crystal, case, method, remark, result
"wurtzite AlN with 8.33% La on the cation sublattice, the La atoms occupying only every other basal plane", "Al44La4N48 cell relaxed to zero stress, P reversal in 48 f.u., lowest-energy path obtained with no constraints imposed", r2SCAN, not checked against measurements, switching barrier 70.8 meV per formula unit
single indium atom substituted into the copper lattice 2.5 Å beneath the (110) face, -, RPBE on rescaled rev-vdW-DF2 geometries, the same calculation in rev-vdW-DF2 missed its lab check on pure metals, "substitution energy (In taken from gaseous InH3 minus 3/2 H2, Cu returned to solid Cu) -1.31 eV; segregation energy (from the like site 3.7 Å deep, negative if this site is favored) 0.02 eV"